Calculated properties

amorphous InGaZnO₄, O atom (bonded to 2 In and 1 Zn at 1.90 to 2.19 Å), defect-free, quenched sample 2 | LAK on r²SCAN geometries (remark: such values missed their lab check; a learned potential made the glass) | C_Q(¹⁷O): 3.60 MHz
amorphous In-Ga-Zn oxide (In:Ga:Zn = 1:1:2), O atom (bonded to 1 In, 1 Ga and 2 Zn; 3.09 Å from the defect) at an O vacancy (charge 0; the missing O was bonded to 1 Ga and 2 Zn; nearest metals Ga at 1.5 Å, Zn at 1.6 Å, Zn at 2.0 Å, Zn at 3.5 Å and Zn at 3.6 Å) | LAK on r²SCAN geometries (remark: such values missed their lab check; a learned potential made the glass) | C_Q(¹⁷O): -2.75 MHz
non-crystalline In–Ga–Zn oxide with [In]:[Ga]:[Zn] = 2:1:2, O atom (bonded to 2 In, 1 Ga and 1 Zn; 2.91 Å from the defect) at interstitial H (charge -1; as a hydroxyl; nearest metals Ga at 2.3 Å, In at 2.4 Å, In at 2.6 Å, Zn at 2.7 Å and In at 2.9 Å) | LAK on r²SCAN geometries (remark: such values missed their lab check; a learned potential made the glass; metals trap two of the electrons, and in HSE06 such forms are almost never as stable as charge +1) | C_Q(¹⁷O): 1.12 MHz
non-crystalline In–Ga–Zn oxide with [In]:[Ga]:[Zn] = 2:1:1, O atom (bonded to 2 In, 1 Ga and 1 Zn at 1.86 to 2.46 Å), defect-free, quenched sample 7 | HSE06 on r²SCAN geometries (remark: such values missed their lab check; a learned potential made the glass) | C_Q(¹⁷O): -4.70 MHz
amorphous In2O3, O atom (bonded to 4 In; 3.89 Å from the defect) at an O vacancy holding one H (charge +1; as H on metal; the missing O was bonded to 4 In; nearest metals In at 2.0 Å, In at 2.1 Å, In at 2.4 Å, In at 2.4 Å and In at 3.7 Å) | r2SCAN (remark: such values missed their lab check; a learned potential made the glass) | C_Q(¹⁷O): -3.04 MHz | asymmetry η_Q of the quadrupole coupling tensor: 0.64
amorphous Ga-Zn mixed oxide with a molar Ga-to-Zn ratio of 1:1, O atom (bonded to 2 Ga and 2 Zn; 3.32 Å from the defect) at interstitial H (charge +1; as a hydroxyl; nearest metals Ga at 2.2 Å, Zn at 2.4 Å, Zn at 2.5 Å, Zn at 2.6 Å and Ga at 2.7 Å) | r2SCAN (remark: such values missed their lab check; a learned potential made the glass) | C_Q(¹⁷O): 2.28 MHz | asymmetry η_Q of the quadrupole coupling tensor: 0.76
non-crystalline In–Ga–Zn oxide with [In]:[Ga]:[Zn] = 3:1:2, O atom (bonded to 3 In and 1 Zn at 1.99 to 2.20 Å), defect-free, quenched sample 1 | HSE06 on r²SCAN geometries (remark: such values missed their lab check; a learned potential made the glass) | C_Q(¹⁷O): -1.97 MHz
non-crystalline In–Ga–Zn oxide with [In]:[Ga]:[Zn] = 1:3:2, O atom (bonded to 3 Ga; 2.79 Å from the defect) at an O vacancy holding one H (charge +1; as H on metal; the missing O was bonded to 1 In and 2 Ga; nearest metals Ga at 1.8 Å, In at 2.1 Å, Ga at 2.8 Å, Ga at 3.2 Å and Ga at 3.2 Å) | r2SCAN (remark: such values missed their lab check; a learned potential made the glass) | C_Q(¹⁷O): 5.14 MHz | asymmetry η_Q of the quadrupole coupling tensor: 0.16
non-crystalline In–Ga–Zn oxide with [In]:[Ga]:[Zn] = 4:2:3, O atom (bonded to 2 In and 2 Zn; 2.74 Å from the defect) at interstitial H (charge -1; as a hydroxyl; nearest metals In at 2.3 Å, In at 2.5 Å, Zn at 2.5 Å, In at 2.6 Å and In at 2.8 Å) | HSE06 on r²SCAN geometries (remark: such values missed their lab check; a learned potential made the glass; metals trap two of the electrons, and in HSE06 such forms are almost never as stable as charge +1; the sign means little, as η is near 1) | C_Q(¹⁷O): -3.22 MHz
amorphous Ga₂O₃, O atom (bonded to 3 Ga; 3.69 Å from the defect) (the lower in coupling of 2 such) at interstitial H (charge -1; as H on metal; nearest metals Ga at 1.5 Å, Ga at 2.9 Å, Ga at 2.9 Å, Ga at 3.0 Å and Ga at 3.3 Å) | LAK on r²SCAN geometries (remark: such values missed their lab check; a learned potential made the glass; usually not the lowest form at this charge) | C_Q(¹⁷O): 4.59 MHz
amorphous In-Zn mixed oxide with a molar In-to-Zn ratio of 1:3, O atom (bonded to 1 In and 3 Zn; 3.06 Å from the defect) at an O vacancy holding one H (charge +1; as H on metal; the missing O was bonded to 3 In and 1 Zn; nearest metals Zn at 2.0 Å, In at 2.1 Å, In at 2.2 Å, In at 2.7 Å and Zn at 2.8 Å) | LAK on r²SCAN geometries (remark: such values missed their lab check; a learned potential made the glass; the sign means little, as η is near 1) | C_Q(¹⁷O): 2.78 MHz
non-crystalline In–Ga–Zn oxide with [In]:[Ga]:[Zn] = 5:1:6, O atom (bonded to 1 In and 2 Zn at 1.92 to 2.09 Å), defect-free, quenched sample 1 | r²SCAN with semicore states (remark: such values missed their lab check; a learned potential made the glass) | C_Q(¹⁷O): 3.97 MHz
amorphous In-Ga-Zn oxide (In:Ga:Zn = 1:2:1), O atom (bonded to 2 Ga and 1 Zn; 2.74 Å from the defect) at an O vacancy (charge +2; the missing O was bonded to 2 In and 1 Ga; nearest metals Ga at 2.0 Å, In at 2.0 Å, In at 2.9 Å, In at 3.4 Å and Ga at 3.5 Å) | LAK on r²SCAN geometries (remark: such values missed their lab check; a learned potential made the glass; includes a lasting rearrangement of the glass) | C_Q(¹⁷O): 4.33 MHz
non-crystalline In–Ga–Zn oxide with [In]:[Ga]:[Zn] = 3:1:1, O atom (bonded to 3 In and 1 Zn at 1.95 to 2.47 Å), defect-free, quenched sample 1 | r2SCAN (remark: such values missed their lab check; a learned potential made the glass) | C_Q(¹⁷O): 2.27 MHz | asymmetry η_Q of the quadrupole coupling tensor: 0.55